DFT results

compound & system & functional & remark & highest occupied state relative to that of the ferroelectric Pca2_1 phase (anion alignment) [eV] & CBM relative to the polar Pca21 phase's CBM, anion-aligned [eV] \\
\hline
Ga-doped tetragonal (P42/nmc) Hf$_{0.25}$Zr$_{0.75}$O$_{2}$ with Ga on 6.25% of cation sites and compensating vacancies on 1.56% of O sites & relaxed lattice parameters and positions (zero stress), one Zr$_{23}$Hf$_{7}$Ga$_{2}$O$_{63}$ SQS, no configurational averaging & HSE06 on r²SCAN+rVV10 geometries & not checked against measurements & -0.16 & 0.26 \\
non-polar orthorhombic (Pbcn) HfO2 with Sc on 3.12% of the cation sites and H on 1.56% of the anion sites & stress-free, one quasi-random Hf31ScO63H cell & HSE06 on r²SCAN+rVV10 geometries & not checked against measurements & -0.35 & 0.08 \\